[r²SCAN] 2H-AlN, Mg–vacancy complex (MgAl–VAl) (remark: Mg_Al–v_Al can rearrange into a lower defect; v_Al can rearrange into a lower defect): complex binding energy for (Mg_Al-V_Al)^× from Mg_Al′ + V_Al^• (positive if bound) = 0.47 eV, complex binding energy for (Mg_Al-V_Al)′ from Mg_Al′ + V_Al^× (positive if bound) = -0.05 eV, complex binding energy for (Mg_Al-V_Al)′′ from Mg_Al′ + V_Al′ (positive if bound) = -0.37 eV, complex binding energy for (Mg_Al-V_Al)′′′ from Mg_Al′ + V_Al′′ (positive if bound) = -0.85 eV
[r²SCAN] β-Si3N4 in P6_3/m, nitrogen–silicon divacancy (VN–VSi) (remark: v_Si can rearrange into a lower defect): complex binding energy for (V_N-V_Si)^•• from V_N^•• + V_Si^× (positive if bound) = 3.97 eV, complex binding energy for (V_N-V_Si)^• from V_N^• + V_Si^× (positive if bound) = 3.69 eV, complex binding energy for (V_N-V_Si)^× from V_N^• + V_Si′ (positive if bound) = 3.91 eV, complex binding energy for (V_N-V_Si)′ from V_N^• + V_Si′′ (positive if bound) = 4.04 eV, complex binding energy for (V_N-V_Si)′′′ from V_N′ + V_Si′′ (positive if bound) = 5.40 eV
[HSE06] HfZrO4 in Pc, Ta–vacancy complex (TaHf–VHf), ordered alloy phase (remark: the host may rearrange around Ta_Hf–v_Hf(+1); v_Hf(0) can rearrange into a lower defect; the host may rearrange around v_Hf(0); v_Hf can rearrange into a lower defect): complex binding energy for (Ta_Hf-V_Hf)^• from Ta_Hf^• + V_Hf^× (positive if bound) = 0.33 eV
[HSE06] 4H-SiC, C–F complex (C_Si–F_i) (remark: C_Si–F_i can rearrange into a lower defect): complex binding energy for (C_Si-F_i)′ from C_Si^× + F_i′ (positive if bound) = -0.20 eV
[PBE0] cubic Y2O3 in Ia-3, Ge on Y's site next to a vacancy of Y (remark: Ge_Y–v_Y(-4) may not be converged): complex binding energy for (Ge_Y-V_Y)′′′′ from Ge_Y′ + V_Y′′′ (positive if bound) = -0.48 eV
[r²SCAN] bixbyite In2O3 in Ia-3, Si on In's site next to Sn on In's site: complex binding energy for (Si_In-Sn_In)^•• from Si_In^• + Sn_In^• (positive if bound) = -0.35 eV
[r²SCAN] h-BN in P6_3/mmc, Mg–vacancy complex (MgB–VN): complex binding energy for (Mg_B-V_N)^• from Mg_B^× + V_N^• (positive if bound) = 3.61 eV, complex binding energy for (Mg_B-V_N)^× from Mg_B′ + V_N^• (positive if bound) = 4.62 eV, complex binding energy for (Mg_B-V_N)′ from Mg_B′ + V_N^× (positive if bound) = 3.64 eV, complex binding energy for (Mg_B-V_N)′′ from Mg_B′ + V_N′ (positive if bound) = 2.53 eV
[HSE06] diamond cubic Si in Fd-3m, N–Ni complex (N_Si–Ni_i) (remark: the host may rearrange around N_Si–Ni_i(0)): complex binding energy for neutral defects (positive if bound) = 0.45 eV
[HSE06] monoclinic HfO2, Nb–N complex (Nb_Hf–N_i) (remark: Nb_Hf–N_i can rearrange into a lower defect; N_i(-3) can rearrange into a lower defect; the host may rearrange around N_i(-3); N_i can rearrange into a lower defect): complex binding energy for n-type limit, E_F = E_c (positive if bound) = -0.17 eV
[HSE06] α-Al2O3 in R-3c, C on O's site next to interstitial Cu (remark: a level of C_O–Cu_i may be missing): complex binding energy for (C_O-Cu_i)^• from C_O^× + Cu_i^• (positive if bound) = 1.75 eV, complex binding energy for (C_O-Cu_i)^× from C_O′ + Cu_i^• (positive if bound) = 1.92 eV, complex binding energy for (C_O-Cu_i)′ from C_O′′ + Cu_i^• (positive if bound) = 2.31 eV
[HSE06] diamond-cubic Ge in Fd-3m, P on Ge's site next to a vacancy of Ge: complex binding energy for p-type limit, E_F = E_v (positive if bound) = 0.64 eV, complex binding energy for E_F = E_v + E_g/2 (positive if bound) = 0.99 eV, complex binding energy for n-type limit, E_F = E_c (positive if bound) = 1.28 eV, complex binding energy for neutral defects (positive if bound) = 1.39 eV
[HSE06] monoclinic ZrO2 in P21/c, Cl on O's site next to F on O's site: complex binding energy for (Cl_O-F_O)^•• from Cl_O^• + F_O^• (positive if bound) = 0.03 eV, complex binding energy for (Cl_O-F_O)^• from Cl_O^× + F_O^• (positive if bound) = 0.19 eV, complex binding energy for (Cl_O-F_O)^× from Cl_O^× + F_O^× (positive if bound) = 0.37 eV, complex binding energy for (Cl_O-F_O)′′ from Cl_O′ + F_O^× + e⁻ (positive if bound) = 0.37 eV